Simulation summary

MgO, N–vacancy defect pair (N_O–V_O), charge 0, spin 1/2, about C2v symmetry, nucleus: O with 6 Mg at 2.09 to 2.13 Å, 2.09 Å from the atom with the most spin, mean of 4 alike / HSE06 / principal ¹⁷O hyperfine value (smallest in size): -13.2 MHz / principal ¹⁷O hyperfine value (middle in size): -13.2 MHz / principal ¹⁷O hyperfine value (largest in size): -22.3 MHz / core-polarization part of the isotropic ¹⁷O hyperfine coupling: 2.14 MHz
hafnon (HfSiO4), Mn substitutional on Hf (Mn_Hf), total spin moment of 5 μB in the +2 charge state and 4 μB in the +1 charge state / r2SCAN (remark: the spin is unsure; one charge would lose its carrier to a band) / mass-weighted displacement ΔQ between the charge states (+2/+1): 4.05 amu^½ Å / largest displacement of an atom between the charge states (+2/+1): 0.63 Å
pristine Cu(100), surface Cu atom (bonded to 12 Cu, and to N of the adsorbate; 1.7 Å below the adsorbate-free surface's top heavy atom) beside adsorbed atomic N, surface coverage 0.99 nm⁻² / RPBE ΔSCF on r2SCAN+rVV10 geometries / core-level Cu 2p3/2 binding energy (from the Fermi level, calibrated to one measured line): 932.70 eV / core-level Cu 2p3/2 binding-energy shift (relative to the substrate's own line): -0.11 eV
the reaction MoH2(cyclo[CCHCHCHCH])(Cp)* → MoH2(Cp)* + cyclo[CCHCHCHCH]* on Mo/N-terminated β-Mo2N(001) / r2SCAN+rVV10//rev-vdW-DF2 (remark: this method puts whole depositions too far uphill; an adsorbate's ring lies on the surface, and has nearly left its metal) / reaction energy (each species adsorbed separately): -0.32 eV
reaction Al(dmap)(CH3)2* → Al(CH3)2* + dmap* on Ni(111), dmap: 1-dimethylamino-2-propoxide / optB88-vdW//rev-vdW-DF2 (remark: this method puts whole depositions too far uphill; a pose with a barely broken bond is lower) / reaction energy (each species adsorbed separately): 0.05 eV
amorphous indium gallium zinc oxide with an atomic ratio of In:Ga:Zn = 2:3:1, O atom (neighbours Ga at 1.84 Å (which has 4 O), In at 2.06 Å (6 O), Zn at 2.07 Å (5 O)), quenched sample #5, defects: none, rearranged to lower energy, broadening: 1 eV, energy calibration: measured ZnO peak / r2SCAN with a full core hole (remark: not checked against measurements; a learned potential made the glass) / peak cross-section of the O K-edge absorption (1st of 4 peaks): 1.00 Mb / peak cross-section of the O K-edge absorption (2nd of 4 peaks): 0.88 Mb / peak cross-section of the O K-edge absorption (3rd of 4 peaks): 0.46 Mb / peak cross-section of the O K-edge absorption (4th of 4 peaks): 0.50 Mb
Ta at the Sc site of the Σ3 (112) symmetric tilt grain boundary about [1-10] in L1₂ Al3Sc, segregant areal density 0.61 nm^-2 / r2SCAN + Landauer transport (remark: this method missed its lab check on pure metals' clean boundaries; may not be converged) / specific resistance added to the clean boundary's: 0.030 fΩ m² / specific resistance: 1.81 fΩ m² / mean electron reflection probability: 50.4 % / Landauer conductance per area: 0.2786 ×10¹⁵ S/m²
α-cristobalite SiO2(101) with 4.9 single silanols per nm², band of the bend of OH bonded to Si (one mode per cell) at the reacting site after the step O-HfCl(OH)2* + H2O → O-Hf(OH)3* + HCl (earlier: HfCl4 binds at O-H and loses Cl as HCl, then H2O replaces the grafted group's Cl with OH, releasing HCl (twice)), 1.6 nm² cell / r2SCAN+rVV10 (remark: not checked against measurements; the product may have lower forms) / infrared intensity (per cell, field normal to the surface): 31 km/mol
amorphous InZnO_x (In/Zn = 1/5), O atom (bonded to 4 Zn; 2.79 Å from the defect) at interstitial H (charge -1; as H on metal; nearest metals Zn at 1.6 Å, Zn at 1.9 Å, Zn at 2.1 Å, Zn at 3.0 Å and Zn at 3.1 Å) / HSE06 on r2SCAN geometries (remark: such values missed their lab check; a learned potential made the glass; usually not the lowest form at this charge; the sign means little, as η is near 1) / quadrupole coupling C_Q of ¹⁷O: 1.77 MHz
a-Al2O3 on monolayer MoS2, Al atom (bonded to 4 O at 1.81 to 1.85 Å and 1 F at 2.04 Å; bonded to the added F; 3.0 Å into the amorphous Al2O3 from the interface) at an O dangling bond (backed by two Al) with F in place of the O (charge 0; 2.0 Å into the amorphous Al2O3 from the interface) in a stack / PBEsol ΔSCF on HSE06+D3(BJ) geometries (remark: atoms' shifts narrowly missed their lab check; one small model of the interface; the frozen core made Al's shifts 12% off in test molecules) / core-level Al 2p binding-energy shift (relative to the mean line inside the amorphous Al2O3 without the defect): 0.29 eV / initial-state part of the Al 2p shift (relative to the mean line inside the amorphous Al2O3 without the defect): 0.20 eV / final-state (screening) part of the Al 2p shift (relative to the mean line inside the amorphous Al2O3 without the defect): 0.09 eV
D0₂₃-ZrAl3(110) (Al-terminated) with an adlayer of F atoms, slab area 1.47 × 10⁻¹⁴ cm² per cell / optB88-vdW//rev-vdW-DF2 (remark: not checked against measurements) / mean formation energy per adsorbate (0.7 per nm², against F2(g)): -4.66 eV / mean formation energy per adsorbate (2.0 per nm², against F2(g)): -4.67 eV
β-Si3N4(0001) with 6.0 NH2 and 6.0 NH per nm², band of the rock of NH2 bonded to Si (2 modes per cell) at the reacting site before the step N-H* + SiMe3Cl → N-SiMe3* + HCl, 1.5 nm² cell / PBEsol (remark: not checked against measurements) / infrared intensity (per cell, field normal to the surface): 1.4 km/mol